Simulation summary

At the r2SCAN level, the Σ11 (554)/(-1-18)[1-10] asymmetric tilt grain boundary in fcc Al shows a shortest Al-Al distance of 2.59 Å.
According to r2SCAN, the Σ27 (115)[1-10] symmetric tilt grain boundary in CsCl-type IrAl has a shortest Al-Al distance of 2.58 Å, a shortest Al-Ir distance of 2.41 Å and a shortest Ir-Ir distance of 2.71 Å.
According to r2SCAN, the Σ7 (321)[-111] symmetric tilt grain boundary in CsCl-type RhAl has a shortest Al-Al distance of 2.78 Å, a shortest Al-Rh distance of 2.42 Å and a shortest Rh-Rh distance of 2.84 Å.
At the r2SCAN level, the Σ5 (210)[001] symmetric tilt grain boundary in CsCl-type RuAl shows a shortest Al-Al distance of 2.62 Å, a shortest Al-Ru distance of 2.42 Å and a shortest Ru-Ru distance of 2.56 Å.
At the r2SCAN level, the Σ27 (552)[1-10] symmetric tilt grain boundary in CsCl-type NiAl shows a shortest Al-Al distance of 2.51 Å, a shortest Al-Ni distance of 2.30 Å and a shortest Ni-Ni distance of 2.37 Å.
At the r2SCAN level, the (411) twin boundary in θ-CuAl2 (remark: may include another fault beside the boundary) shows a shortest Al-Al distance of 2.66 Å, a shortest Al-Cu distance of 2.38 Å and a shortest Cu-Cu distance of 2.37 Å.
At the r2SCAN level, the Σ9 (111)/(-1-15)[1-10] asymmetric tilt grain boundary in L12 Al3Sc shows a shortest Al-Al distance of 2.68 Å, a shortest Al-Sc distance of 2.77 Å and a shortest Sc-Sc distance of 3.06 Å.